DFT-LDA gives CuGa3As2Se2 (space group P-4m2) a volume of 21.7 Å³ per atom.